Simulation summary

formula & case & method & remark & isotropic ⁶⁹Ga hyperfine interaction A$_{iso}$ [MHz] & ⁶⁹Ga principal HFCC (smallest in magnitude) [MHz] & principal value of A(⁶⁹Ga) with the second-largest magnitude [MHz] & largest-magnitude principal value of the ⁶⁹Ga hyperfine tensor [MHz] \\
\hline
Ga-Zn-O in the amorphous phase (Ga:Zn at. ratio 2:1) & Ga atom (neighbours O at 1.84, 1.85 and 1.97 Å; nearest metal Zn at 2.80 Å; 2.26 Å from the defect) with the most spin in its sphere at an O vacancy (charge +1; the missing O was bonded to 2 Ga and 2 Zn; nearest metals Ga at 2.2 Å, Ga at 2.3 Å, Zn at 2.4 Å, Zn at 2.6 Å and Ga at 3.5 Å) & LAK on r2SCAN geometries & not checked against measurements; a learned potential made the glass; the isotropic part lacks core polarization; this form is never the stable one in HSE06 & 2250 & 2176 & 2180 & 2395 \\
amorphous In-Ga oxide (In:Ga = 1:1) & Ga atom (neighbours O at 1.82, 1.83 and 1.85 Å; H at 1.61 Å; nearest metal Ga at 3.18 Å; 1.61 Å from the defect) at an O vacancy holding one H (charge 0; as H on metal; the missing O was bonded to 3 Ga; nearest metals Ga at 1.8 Å, In at 2.0 Å, Ga at 2.7 Å, Ga at 3.3 Å and Ga at 3.4 Å) & HSE06 on r2SCAN geometries & not checked against measurements; a learned potential made the glass; this method's Ga and In couplings were 30 to 70% too small in two measured radicals; the isotropic part lacks core polarization; this form is never the stable one in HSE06 & 33.2 & 30.1 & 30.6 & 38.8 \\
non-crystalline In–Ga–Zn oxide with [In]:[Ga]:[Zn] = 1:4:1 & Ga atom (neighbours O at 1.89, 1.89, 1.92, 2.01 and 2.02 Å; H at 2.14 Å; nearest metal Ga at 2.91 Å; 2.14 Å from the defect) at interstitial H (charge 0; as H on metal; nearest metals Zn at 2.0 Å, Ga at 2.1 Å, Ga at 2.6 Å, Ga at 2.9 Å and Ga at 3.2 Å) & DFT-r2SCAN & a learned potential made the glass; this method's Ga and In couplings were 30 to 70% too small in two measured radicals; the isotropic part lacks core polarization; this form is never the stable one in HSE06 & -97.0 & -90.0 & -99.0 & -100 \\
Ga-Zn-O in the amorphous phase (Ga:Zn at. ratio 5:1) & Ga atom (neighbours O at 1.81, 1.82, 1.87 and 1.89 Å; nearest metal Ga at 3.02 Å; 5.18 Å from the defect) at an O vacancy holding one H (charge 0; as H on metal; the missing O was bonded to 3 Ga; nearest metals Ga at 1.8 Å, Ga at 1.9 Å, Ga at 2.8 Å, Ga at 2.9 Å and Zn at 3.4 Å) & HSE06 on r2SCAN geometries & not checked against measurements; a learned potential made the glass; the structure isn't a minimum in HSE06; this method's Ga and In couplings were 30 to 70% too small in two measured radicals; the isotropic part lacks core polarization; this form is never the stable one in HSE06 & 41.3 & 38.4 & 38.9 & 46.5 \\
Ga-Zn-O in the amorphous phase (Ga:Zn at. ratio 1:2) & Ga atom (neighbours O at 1.88, 1.89, 1.94 and 2.30 Å; H at 1.66 Å; nearest metal Zn at 2.96 Å; 1.66 Å from the defect) at an O vacancy holding one H (charge 0; as H on metal; the missing O was bonded to 2 Ga and 1 Zn; nearest metals Zn at 1.9 Å, Ga at 2.0 Å, Ga at 2.0 Å, Zn at 2.5 Å and Ga at 3.3 Å) & LAK on r2SCAN geometries & not checked against measurements; a learned potential made the glass; it may ionize in a larger cell; the isotropic part lacks core polarization; this form is never the stable one in HSE06 & 411 & 398 & 398 & 436 \\
Ga-Zn-O in the amorphous phase (Ga:Zn at. ratio 1:1) & Ga atom (neighbours O at 1.82, 1.92 and 1.92 Å; nearest metal Zn at 3.06 Å; 1.77 Å from the defect) with the most spin in its sphere at an O vacancy (charge +1; the missing O was bonded to 2 Ga and 1 Zn; nearest metals Ga at 1.8 Å, Zn at 2.2 Å, Ga at 2.9 Å, Zn at 2.9 Å and Ga at 3.2 Å) & LAK on r2SCAN geometries & not checked against measurements; a learned potential made the glass; the isotropic part lacks core polarization; this form is never the stable one in HSE06 & 2749 & 2669 & 2669 & 2908 \\
non-crystalline In–Ga–Zn oxide with [In]:[Ga]:[Zn] = 2:1:2 & Ga atom (neighbours O at 1.85, 1.85 and 1.87 Å; nearest metal Zn at 2.89 Å; 1.87 Å from the defect) with the most spin in its sphere at an O vacancy (charge +1; the missing O was bonded to 1 In, 1 Ga and 1 Zn; nearest metals Ga at 1.9 Å, Zn at 2.1 Å, Zn at 2.6 Å, In at 3.0 Å and Ga at 3.7 Å) & HSE06 on r2SCAN geometries & not checked against measurements; a learned potential made the glass; this method's Ga and In couplings were 30 to 70% too small in two measured radicals; the isotropic part lacks core polarization; this form is never the stable one in HSE06 & 1661 & 1585 & 1590 & 1807 \\
non-crystalline In–Ga–Zn oxide with [In]:[Ga]:[Zn] = 1:1:4 & Ga atom (neighbours O at 1.83, 1.83 and 1.87 Å; nearest metal Zn at 2.88 Å; 1.66 Å from the defect) with the most spin in its sphere at an O vacancy (charge +1; the missing O was bonded to 1 Ga and 2 Zn; nearest metals Ga at 1.7 Å, Zn at 1.9 Å, Zn at 2.8 Å, Ga at 3.3 Å and Zn at 3.4 Å) & DFT-r2SCAN & not checked against measurements; a learned potential made the glass; this method's Ga and In couplings were 30 to 70% too small in two measured radicals; the isotropic part lacks core polarization; this form is never the stable one in HSE06 & 1257 & 1193 & 1195 & 1384 \\
amorphous Ga$_{2}$O$_{3}$ (a-Ga$_{2}$O$_{3}$) & Ga atom (neighbours O at 1.83 and 1.91 Å; H at 1.56 Å; nearest metal Ga at 2.70 Å; 1.12 Å from the defect) at an O vacancy holding one H (charge 0; as H on metal; the missing O was bonded to 3 Ga; nearest metals Ga at 1.1 Å, Ga at 1.8 Å, Ga at 3.0 Å, Ga at 3.5 Å and Ga at 3.7 Å) & LAK on r2SCAN geometries & not checked against measurements; a learned potential made the glass; the isotropic part lacks core polarization; this form is never the stable one in HSE06 & 33.0 & -43.0 & -47.0 & 190 \\
non-crystalline In–Ga–Zn oxide with [In]:[Ga]:[Zn] = 1:3:6 & Ga atom (neighbours O at 1.83, 1.84, 1.87 and 1.90 Å; nearest metal Zn at 2.96 Å; 2.39 Å from the defect) at interstitial H (charge 0; as H on metal; nearest metals Zn at 1.8 Å, Zn at 1.8 Å, Ga at 2.4 Å, Ga at 2.7 Å and Zn at 3.0 Å) & LAK on r2SCAN geometries & a learned potential made the glass; the structure isn't a minimum in HSE06; the isotropic part lacks core polarization; this form is never the stable one in HSE06 & -37.6 & -36.9 & -37.8 & -38.2 \\
non-crystalline In–Ga–Zn oxide with [In]:[Ga]:[Zn] = 1:3:2 & Ga atom (neighbours O at 1.83, 1.85, 1.86 and 1.92 Å; nearest metal Zn at 3.08 Å; 4.72 Å from the defect) at an O vacancy (charge +1; the missing O was bonded to 2 In and 1 Ga; nearest metals In at 1.6 Å, In at 2.3 Å, Ga at 2.8 Å, Zn at 3.3 Å and Ga at 3.4 Å) & DFT-r2SCAN & not checked against measurements; a learned potential made the glass; this method's Ga and In couplings were 30 to 70% too small in two measured radicals; the isotropic part lacks core polarization; this form is never the stable one in HSE06 & 45.3 & 43.4 & 43.5 & 48.9 \\
amorphous In-Ga-Zn oxide (In:Ga:Zn = 4:1:1) & Ga atom (neighbours O at 1.80, 1.84 and 1.85 Å; nearest metal Zn at 2.76 Å; 1.69 Å from the defect) with the most spin in its sphere at an O vacancy (charge +1; the missing O was bonded to 1 In, 1 Ga and 2 Zn; nearest metals Ga at 1.7 Å, Zn at 2.3 Å, In at 2.4 Å, Zn at 2.5 Å and Zn at 3.3 Å) & DFT-r2SCAN & not checked against measurements; a learned potential made the glass; it may ionize in a larger cell; this method's Ga and In couplings were 30 to 70% too small in two measured radicals; the isotropic part lacks core polarization; this form is never the stable one in HSE06 & 1303 & 1247 & 1248 & 1413 \\
non-crystalline In–Ga–Zn oxide with [In]:[Ga]:[Zn] = 1:1:2 & Ga atom (neighbours O at 1.83, 1.85 and 1.86 Å; H at 1.63 Å; nearest metal Ga at 3.02 Å; 1.63 Å from the defect) at an O vacancy holding two H (charge +1; as two H on metals; the missing O was bonded to 1 Ga and 2 Zn; nearest metals Ga at 1.9 Å, Zn at 2.0 Å, Zn at 2.2 Å, Zn at 3.2 Å and Ga at 3.3 Å) & LAK on r2SCAN geometries & a learned potential made the glass; the structure isn't a minimum in HSE06; the isotropic part lacks core polarization; this form is never the stable one in HSE06 & 25.0 & 20.3 & 20.8 & 33.9 \\
a-InGaZnO$_{4}$ obtained at a quenching rate of 3 K ps⁻¹ & Ga atom (neighbours O at 1.87, 1.88, 1.89, 1.96 and 1.98 Å; nearest metal Zn at 2.82 Å; 4.97 Å from the defect) at an O vacancy (charge +1; the missing O was bonded to 2 Ga and 2 Zn; nearest metals Ga at 1.8 Å, Zn at 2.0 Å, Zn at 2.3 Å, Ga at 2.4 Å and Ga at 3.6 Å) & HSE06 on r2SCAN geometries & not checked against measurements; a learned potential made the glass; this method's Ga and In couplings were 30 to 70% too small in two measured radicals; the isotropic part lacks core polarization; this form is never the stable one in HSE06 & 58.8 & 55.0 & 55.5 & 65.8 \\
amorphous In-Ga-Zn oxide (In:Ga:Zn = 2:1:1) & Ga atom (neighbours O at 1.81, 1.88 and 1.90 Å; nearest metal Zn at 3.14 Å; 1.75 Å from the defect) with the most spin in its sphere at an O vacancy (charge +1; the missing O was bonded to 1 In and 2 Ga; nearest metals Ga at 1.8 Å, In at 2.0 Å, Ga at 2.2 Å, Zn at 3.4 Å and In at 3.6 Å) & LAK on r2SCAN geometries & not checked against measurements; a learned potential made the glass; the isotropic part lacks core polarization; this form is never the stable one in HSE06 & 1805 & 1732 & 1734 & 1949 \\
amorphous In-Ga-Zn oxide (In:Ga:Zn = 1:2:1) & Ga atom (neighbours O at 1.84, 1.86, 1.90, 1.97 and 2.24 Å; nearest metal Zn at 2.95 Å; 4.84 Å from the defect) at an O vacancy (charge +1; the missing O was bonded to 2 Ga and 1 Zn; nearest metals Ga at 1.7 Å, Zn at 2.0 Å, Ga at 2.6 Å, Zn at 3.4 Å and Ga at 3.5 Å) & LAK on r2SCAN geometries & not checked against measurements; a learned potential made the glass; the isotropic part lacks core polarization; this form is never the stable one in HSE06 & 89.0 & 86.0 & 86.0 & 96.0 \\